First-principles data

Crystal, System, Theory, Remark, Result
decomposition of surface-bound MoO2Br2 to surface-bound MoO2Br and Br on Mo(321) with 12.6 coadsorbed NH per nm², slab area 1.11 × 10⁻¹⁴ cm² per cell, harmonic transition-state theory on rev-vdW-DF2, "this method missed its lab check on clean surfaces' barriers; it may split as it lands; a ligand has nearly left the adsorbed molecule; may be too fast, as any rise to the separated fragments isn't counted", log10 kf(200 °C) in s⁻¹ 11.0; log10 kf(300 °C) in s⁻¹ 11.3; log10 kf(400 °C) in s⁻¹ 11.4
the reaction RhCl(PF3)2* → Rh(PF3)2* + Cl* on Rh(211) precovered with 5.6 Al per nm², 1.78 nm² cell, harmonic transition-state theory on RPBE//rev-vdW-DF2, "an adsorbed state may be short-lived; it may split as it lands; may be too fast, as any rise to the separated fragments isn't counted", log10 kf(200 °C) in s⁻¹ 12.1; log10 kf(300 °C) in s⁻¹ 12.2; log10 kf(400 °C) in s⁻¹ 12.2
dissociation of adsorbed CH3CH2I into C2H5* and I* on Ru(0001) bearing 1.3 hexafluoroacetylacetonate per nm², "1.59 nm² cell, hfac: hexafluoroacetylacetonate", harmonic transition-state theory on optB88-vdW//rev-vdW-DF2, the same calculation in rev-vdW-DF2 missed its lab check on clean surfaces' barriers; further bonds break past the saddle, "log10 kf(200 °C) in s⁻¹ 11.3; log10 kf(300 °C) in s⁻¹ 11.5; log10 kf(400 °C) in s⁻¹ 11.7; log10 of the reverse rate constant in s⁻¹ at 300 °C, per site at unit coverages -0.2"
the reaction CH3CHCHC* → CH3CCHC* + H* on Ir(100), -, harmonic transition-state theory on r2SCAN+rVV10//rev-vdW-DF2, the same calculation in rev-vdW-DF2 missed its lab check on barriers, "log10 kf(200 °C) in s⁻¹ 7.6; log10 kf(300 °C) in s⁻¹ 8.5; log10 kf(400 °C) in s⁻¹ 9.2; log10 of the reverse rate constant in s⁻¹ at 300 °C, per site at unit coverages 5.2"